Calculated properties

Compound & Symmetry & System & Functional & Remark & Result & lab value \\
\hline
θ-Al2O3 & C2/m & interstitial H next to interstitial H & r2SCAN meta-GGA & - & E(+2/0) - E$_{VBM}$ 2.53 eV; E(0/-2) - E$_{VBM}$ 4.22 eV & - \\
Ca$_5$(BO$_3$)$_3$F & #8 & beryllium-on-boron substitution, site 4b at 0.42 0.3 0.05 & r2SCAN with HSE06 band edges & - & E(0/-1) - E$_{VBM}$ 1.30 eV; E$_{CBM}$ - E(0/-1) 4.74 eV & - \\
BiCdS$_2$Br & #12 & cadmium vacancy, site 2a at 0 0 0 & DD-RSH-CAM & further charges may be stable & E(+4/+2) - E$_{VBM}$ 0.72 eV; E$_{CBM}$ - E(+4/+2) 2.15 eV; E(+2/-2) - E$_{VBM}$ 1.18 eV; E$_{CBM}$ - E(+2/-2) 1.68 eV & - \\
wurtzite gallium(III) phosphide & - & tin-on-gallium substitution & r2SCAN with HSE06 band edges & - & E(+1/0) - E$_{VBM}$ 1.93 eV; E$_{CBM}$ - E(+1/0) 0.23 eV; E(0/-1) - E$_{VBM}$ 2.00 eV; E$_{CBM}$ - E(0/-1) 0.17 eV & GaP (F-43m): defect level below the conduction band = 0.072 eV (for Sn, donor), defect level below the conduction band = 0.065 eV (for Sn, donor, Ga site, optical or Hall) \\
BiB$_2$O$_4$F & #145 & nitrogen-on-oxygen substitution, site 3a at 0.15 0.35 0.6 & r2SCAN with HSE06 band edges & - & E(+1/0) - E$_{VBM}$ 0.52 eV; E$_{CBM}$ - E(+1/0) 5.43 eV; E(0/-1) - E$_{VBM}$ 2.04 eV; E$_{CBM}$ - E(0/-1) 3.91 eV & - \\
w-indium(III) nitride & - & silicon-on-nitrogen substitution & HSE06 hybrid DFT & further charges may be stable & E(+3/+2) - E$_{VBM}$ 0.63 eV; E$_{CBM}$ - E(+3/+2) 0.04 eV; E(+2/+1) - E$_{VBM}$ 0.66 eV; E$_{CBM}$ - E(+2/+1) 0.02 eV; E(+1/0) - E$_{VBM}$ 0.67 eV; E$_{CBM}$ - E(+1/0) 0.00 eV & - \\
SrLaSbTe & R3m & Li on Sr's site & DD-RSH-CAM & - & E(0/-1) - E$_{VBM}$ 0.03 eV; E$_{CBM}$ - E(0/-1) 0.90 eV & - \\
InSb$_2$S$_4$Cl & #12 & oxygen-on-chlorine substitution & HSE06 hybrid DFT & - & E(0/-1) - E$_{VBM}$ 0.01 eV; E$_{CBM}$ - E(0/-1) 2.19 eV & - \\
Sr$_3$Al$_2$As$_4$ & #15 & lithium-on-strontium substitution, site 4e at 0 0.1 0.25 & HSE06 hybrid DFT & - & E(+1/-1) - E$_{VBM}$ 0.13 eV; E$_{CBM}$ - E(+1/-1) 1.65 eV & - \\
Rb6InP3S14 & C2/c & P vacancy, site 4e at 0 0.94 0.25 & HSE06 hybrid DFT & further charges may be stable & E(+1/-1) - E$_{VBM}$ 1.59 eV; E$_{CBM}$ - E(+1/-1) 1.47 eV & - \\
beta-silicon nitride & - & oxygen–magnesium complex (O$_\text{i}$–Mg$_\text{Si}$) & PBE0 & Mg_Si–O_i(0) can rearrange into a lower defect; Mg_Si–O_i can rearrange into a lower defect & E(0/-1) - E$_{VBM}$ 1.24 eV & - \\
beta-GeS2 & P21/c & Ga on Ge's site, site 4e at 0.17 0.69 0.78 & HSE06 hybrid DFT & - & E(+1/0) - E$_{VBM}$ 0.54 eV; E$_{CBM}$ - E(+1/0) 2.93 eV; E(0/-1) - E$_{VBM}$ 0.64 eV; E$_{CBM}$ - E(0/-1) 2.83 eV & - \\
Cu2CdSiTe2Se2 & Fmm2 & F on Se's site & HSE06 hybrid DFT & - & E(+1/0) - E$_{VBM}$ 1.17 eV; E$_{CBM}$ - E(+1/0) 0.01 eV & - \\
Cd$_4$BeS$_5$ & #82 & indium-on-cadmium substitution & HSE06 hybrid DFT & further charges may be stable & E(+1/0) - E$_{VBM}$ 2.56 eV; E$_{CBM}$ - E(+1/0) 0.03 eV & - \\
Mg$_4$Sb$_2$O$_9$ & #165 & silicon-on-antimony substitution & HSE06 hybrid DFT & - & E(0/-1) - E$_{VBM}$ 1.56 eV; E$_{CBM}$ - E(0/-1) 3.27 eV & - \\
HfZr3O8 & P1 & Al on Hf's site & r2SCAN with HSE06 band edges & further charges may be stable & E(+1/-1) - E$_{VBM}$ 1.19 eV; E$_{CBM}$ - E(+1/-1) 4.35 eV & - \\